First-principles data

With optB86b-vdW, we obtain for a neutral Ta monovacancy in TaMoS$_{4}$ (space group No. 187) (24 atoms per supercell) a DOS within ~0.4 eV of E$_{F}$ of 0.285 states/eV per atom.
Calculations on Hf4Nb2C3N3 (space group Pm) with PBE yield a DOS within ~0.4 eV of E$_{F}$ of 0.252 states/eV per atom.
With r2SCAN, we obtain for a neutral Pd monovacancy in PtPdSi (space group No. 119) (24 atoms per supercell) a DOS within ~0.4 eV of E$_{F}$ of 0.383 states/eV per atom.
Calculations on Ir substituting for Rh in B2 RhAl (space group Pm-3m) (1 in 16) with WC yield a DOS within ~0.4 eV of E$_{F}$ of 0.302 states/eV per atom.
Calculations on a neutral Si monovacancy in C54 titanium disilicide (36 atoms per supercell) with PBEsol yield a DOS within ~0.4 eV of E$_{F}$ of 0.448 states/eV per atom.
Calculations on Sb on the Ir site in iridium oxide (IrO$_{2}$) (space group No. 136) (Sb doping level: 25%) with RPBE (remark: doubtful: the average over energy may be far from the value at the Fermi level itself, and can even change the other way) yield a DOS within ~0.4 eV of E$_{F}$ of 0.379 states/eV per atom.
Calculations on 4H-niobium diselenide (space group No. 187) with LDA (remark: doubtful) yield a DOS within ~0.4 eV of E$_{F}$ of 0.705 states/eV per atom.
Calculations on neutral antisite Si on the W sublattice in tetragonal tungsten disilicide (27 atoms per supercell) with PBEsol yield a DOS within ~0.4 eV of E$_{F}$ of 0.229 states/eV per atom.
With LDA, we obtain for MgInAl$_{10}$ (space group No. 12) a DOS within ~0.4 eV of E$_{F}$ of 0.381 states/eV per atom.
With PBEsol, we obtain for N on the O site (next to 2 Ir and 1 Ti) in TiIrO$_{4}$ (space group No. 65) (N doping level: 12.5%) a DOS within ~0.4 eV of E$_{F}$ of 0.288 states/eV per atom.
With PBEsol, we obtain for Hg on the In site in InGaNAs (space group No. 160) (1 out of 7) a DOS within ~0.4 eV of E$_{F}$ of 0.132 states/eV per atom.
Calculations on TaScSe2Te2 (space group P3m1, #156) with PBE+rVV10L yield a DOS within ~0.4 eV of E$_{F}$ of 0.542 states/eV per atom.